Formula & Space group & Case & Functional & Remark & Result \\
\hline
Ru & P63/mmc & Co migration by the vacancy mechanism, on Ru's site, paired with a vacancy of Ru & RPBE on r²SCAN geometries & not checked against measurements & migration energy for three-dimensional diffusion 1.91 eV; highest saddle-point energy for solute jumps, relative to the most stable solute–vacancy pair 1.58 eV; solute–vacancy binding enthalpy at 0 K (positive when the pair is bound) 0.10 eV \\
Al3Sc & Pm-3m & Ag migration by the vacancy mechanism, on Al's site, paired with a vacancy of Al & r²SCAN & not checked against measurements; activation energies built on it missed their lab check & migration energy for three-dimensional diffusion 1.09 eV; highest saddle-point energy for solute jumps, relative to the most stable solute–vacancy pair 1.05 eV \\
TiB2 & P6/mmm & Ni migration by the vacancy mechanism, on Ti's site, paired with a vacancy of Ti & HSE06 on r²SCAN geometries & not checked against measurements; an upper bound; a hybrid on so coarse a k-mesh is unreliable in a metal; activation energies built on it missed their lab check & migration barrier within the (001) plane 5.05 eV \\
vacant surface lattice site on (111)-oriented fcc Ir & - & extended 150-site supercell, bulk-truncated surface & r²SCAN & this method missed its lab check on pure metals' adatoms & E_m 2.05 eV \\
β-gallium oxide & - & diffusion of interstitial S, path: the lowest for long-range travel along one line, charge +2 & GGA-PBEsol & not checked against measurements & diffusion barrier 0.93 eV \\
diffusion of the Si self-interstitial in bulk tetragonal MoSi2 & - & - & r²SCAN+rVV10 & the same calculation in r2SCAN missed its lab check & migration barrier E_m 0.43 eV \\
titanium trialuminide (Al3Ti) & I4/mmm & V_Al-V_Ti divacancy, tetragonal D0_22-ordered, space group I4/mmm (No. 139) & RPBE & the same calculation in r2SCAN missed its lab check on diffusion in compounds; a lower path may exist & E_m along c 2.09 eV; defect formation energy plus migration barrier along the c axis, stoichiometric crystal at 300 °C 5.17 eV \\
germanium (Ge) & - & diffusion of interstitial As, path: the lowest for long-range travel, charge 0 & HSE & - & diffusion barrier 0.10 eV \\